compound, case, functional, remark, standard Gibbs free energy change at 25 °C [kJ mol⁻¹]
"aqueous conversion of [Cu(NH2OH)3(H2O)3]²⁺ (octahedral, doublet, ligand bound by 1 O on N and 2 amine N, protonated at O on N ×2 and amine N) to [Cu(NH2OH)3(H2O)2]²⁺ (square pyramidal, doublet, ligand bound by 1 O on N and 2 amine N, protonated at O on N ×2 and amine N)", "balanced by liquid water; ligand, in any protonation state: hydroxylamine", ωB97M-V/SMD//B3LYP-D4 with no outer waters, not checked against measurements, 0.9
"aqueous conversion of [Cu(C10H13N2O8)]⁻ (distorted octahedral, doublet, ligand bound by 2 amine N and 4 carboxyl O, protonated at carboxyl O) to [Cu(C10H13N2O8)(H2O)]⁻ (octahedral, doublet, ligand bound by 2 amine N and 3 carboxyl O, protonated at carboxyl O)", "balanced by liquid water; ligand, in any protonation state: ethylenediaminetetraacetate", LC-ωPBE-D3(BJ)/SMD//B3LYP-D4 with no outer waters, not checked against measurements, 18.2
"aqueous conversion of [Co(C7H4O3)(H2O)4] (octahedral, quartet, ligand bound by 1 carboxyl O and 1 phenolic O) to [Co(C7H4O3)(H2O)5] (octahedral, quartet, ligand bound by 1 carboxyl O)", "balanced by liquid water; ligand, in any protonation state: salicylate", PBE0-D3(BJ)/SMD//B3LYP-D4 with no outer waters, not checked against measurements, 30.9
"aqueous conversion of [Y(C2H4NO2)(OH)(H2O)5]⁺ (dodecahedral, singlet, ligand bound by 1 amine N and 1 carboxyl O) to [Y(C2H4NO2)(OH)(H2O)4]⁺ (pentagonal bipyramidal, singlet, ligand bound by 1 amine N and 1 carboxyl O)", "balanced by liquid water; ligand, in any protonation state: glycinate", r²SCAN-D4/SMD//B3LYP-D4 with no outer waters, not checked against measurements, -1.5
"aqueous conversion of [Te(HO2)2(OH)2(H2O)] (square pyramidal, singlet, ligand bound by 2 O, protonated at O ×2) to [Te(HO2)2(OH)2] (seesaw, singlet, ligand bound by 2 O, protonated at O ×2)", "balanced by liquid water; ligand, in any protonation state: peroxide", ωB97M-V/SMD//B3LYP-D4 with 12 explicit outer waters and a learned potential's vibrations, not checked against measurements; unsure by about 10 kJ/mol, 0.0
"aqueous conversion of [MoO2(C2HO4)2(H2O)] (distorted octahedral, singlet, ligand bound by 3 carboxyl O, protonated at carboxyl O ×2) to [MoO2(C2HO4)2(H2O)2] (octahedral, singlet, ligand bound by 2 carboxyl O, protonated at carboxyl O ×2)", "balanced by liquid water; ligand, in any protonation state: oxalate", ωB97M-V/SMD//B3LYP-D4 with no outer waters, not checked against measurements, 15.0
"aqueous conversion of [Hg(C3H2O4)(OH)(H2O)]⁻ (T-shaped, singlet, ligand bound by 1 carboxyl O) to [Hg(C3H2O4)(OH)]⁻ (T-shaped, singlet, ligand bound by 2 carboxyl O)", "balanced by liquid water; ligand, in any protonation state: malonate", ωB97M-V/SMD//B3LYP-D4 with no outer waters, not checked against measurements, 3.1
"aqueous conversion of [Mn(CH2N5)2(H2O)4] (octahedral, sextet, ligand bound by 2 ring N) to [Mn(CH2N5)2(H2O)3] (trigonal bipyramidal, sextet, ligand bound by 2 ring N)", "balanced by liquid water; ligand, in any protonation state: 5-aminotetrazolate", LC-ωPBE-D3(BJ)/SMD//B3LYP-D4 with no outer waters, not checked against measurements, 13.2
"the aqueous conversion of [Zr(C6H4NO2)(OH)(H2O)5]²⁺ (dodecahedral, singlet, ligand bound by 1 carboxyl O and 1 ring N) to [Zr(C6H5NO2)(OH)2(H2O)4]²⁺ (capped octahedral, singlet, ligand bound by 1 carboxyl O, protonated at ring N)", "balanced by liquid water; ligand, in any protonation state: picolinate", ωB97M-V/SMD//B3LYP-D4 with no outer waters, not checked against measurements, 17.7
"aqueous conversion of [Pt(C6H5N3)(OH)4(H2O)] (octahedral, singlet, ligand bound by 1 ring N, protonated at ring N) to [Pt(C6H4N3)(OH)3(H2O)2] (octahedral, singlet, ligand bound by 1 ring N)", "balanced by liquid water; ligand, in any protonation state: benzotriazole", ωB97M-V/SMD//B3LYP-D4 with 12 explicit outer waters and a learned potential's vibrations, not checked against measurements; unsure by about 10 kJ/mol, 1.0
"the aqueous conversion of [TiO(C2H6O2)(H2O)3]²⁺ (distorted octahedral, singlet, ligand bound by 2 alcohol OH, protonated at coordinated alcohol O ×2) to [TiO(C2H6O2)(H2O)4]²⁺ (octahedral, singlet, ligand bound by 1 alcohol OH, protonated at alcohol O and coordinated alcohol O)", "balanced by liquid water; ligand, in any protonation state: ethylene glycol", PBE0-D3(BJ)/SMD//B3LYP-D4 with no outer waters, not checked against measurements, 12.5
"aqueous conversion of [Pb(SO4)2(H2O)3]²⁻ (roughly square pyramidal, singlet, ligand bound by 2 sulfuryl O) to [Pb(SO4)2]²⁻ (pyramidal, with the ion at the apex, singlet, ligand bound by 4 sulfuryl O)", "balanced by liquid water; ligand, in any protonation state: sulfate", LC-ωPBE-D3(BJ)/SMD//B3LYP-D4 with no outer waters, not checked against measurements, -19.2